Calculated properties

Crystal	Space group	Method	Result
trigonal At2Gd2Pb	P-3m1	r2SCAN+rVV10	Gd-site μ_spin magnitude (incl. SOC) 7.08 μ_B
monoclinic Ca2FeO6Pt	P21/c	r2SCAN	Fe-site μ_spin magnitude (incl. SOC) 3.40 μ_B
L12-ordered CoPt3	-	r2SCAN	Co-site μ_spin magnitude (incl. SOC) 2.28 μ_B; Pt-site μ_spin magnitude (incl. SOC) 0.29 μ_B; total spin magnetic moment with spin-orbit coupling 3.03 μB per formula unit
monoclinic Br5PuY	P21/m	r2SCAN+rVV10	Pu-site μ_spin magnitude (incl. SOC) 5.09 μ_B; total spin magnetic moment with spin-orbit coupling 5.86 μB per formula unit
monoclinic I6InZr	C2	r2SCAN+rVV10	In-site μ_spin magnitude (incl. SOC) 0.18 μ_B; Zr-site μ_spin magnitude (incl. SOC) 0.23 μ_B
monoclinic MnS4Sn	P2/m	r2SCAN+rVV10	Mn-site μ_spin magnitude (incl. SOC) 3.09 μ_B
MnTe2	P-3m1	r2SCAN+rVV10	Mn-site μ_spin magnitude (incl. SOC) 3.68 μ_B; Te-site μ_spin magnitude (incl. SOC) 0.20 μ_B; total spin magnetic moment with spin-orbit coupling 3.20 μB per formula unit
Ta2Ru	I4/mmm	r2SCAN	Ru-site μ_spin magnitude (incl. SOC) 0.23 μ_B; total spin magnetic moment with spin-orbit coupling 0.21 μB per formula unit
BiMn7O12	Cm	r2SCAN	Mn-site μ_spin magnitude (incl. SOC) 3.38 μ_B; total spin magnetic moment with spin-orbit coupling 27.98 μB per formula unit
monoclinic I3LiMn	C2/m	r2SCAN+U+rVV10	Mn-site μ_spin magnitude (incl. SOC) 4.50 μ_B
rhombohedral MnPdTe2	R3m	r2SCAN+rVV10	Mn-site μ_spin magnitude (incl. SOC) 4.00 μ_B; total spin magnetic moment with spin-orbit coupling 3.78 μB per formula unit
trigonal BiNiO6Te	P-31c	r2SCAN	Ni-site μ_spin magnitude (incl. SOC) 0.89 μ_B
Pu2TeI2	R-3m	r2SCAN+rVV10	Pu-site μ_spin magnitude (incl. SOC) 5.22 μ_B; total spin magnetic moment with spin-orbit coupling 11.46 μB per formula unit
rhombohedral CmHCl2	R3m	r2SCAN+rVV10	abs(ms) on Cm (SOC) 6.07 μ_B
triclinic CuO8Re2	P-1	r2SCAN+rVV10	Cu-site μ_spin magnitude (incl. SOC) 0.71 μ_B; total spin magnetic moment with spin-orbit coupling 1.00 μB per formula unit
MnAu4	I4/m	r2SCAN	Mn-site μ_spin magnitude (incl. SOC) 4.27 μ_B; total spin magnetic moment with spin-orbit coupling 4.30 μB per formula unit
monoclinic CrNbTe4	P2/m	r2SCAN+rVV10	Cr-site μ_spin magnitude (incl. SOC) 2.95 μ_B
Cr2ZrTaO8	Cmmm	r2SCAN	Cr-site μ_spin magnitude (incl. SOC) 2.15 μ_B; total spin magnetic moment with spin-orbit coupling 5.00 μB per formula unit
rhombohedral O3OsTl	R-3	r2SCAN+rVV10	Os-site μ_spin magnitude (incl. SOC) 1.07 μ_B
monoclinic Br4MnSn	C2/m	r2SCAN+U+rVV10	Mn-site μ_spin magnitude (incl. SOC) 4.56 μ_B
orthorhombic CoSn4	Ccce	r2SCAN	Co-site μ_spin magnitude (incl. SOC) 0.37 μ_B
Ti2Co2Ir2GaAl	P-4m2	r2SCAN	Co-site μ_spin magnitude (incl. SOC) 1.45 μ_B
monoclinic CrIrTe4	C2/m	r2SCAN+rVV10	Cr-site μ_spin magnitude (incl. SOC) 3.05 μ_B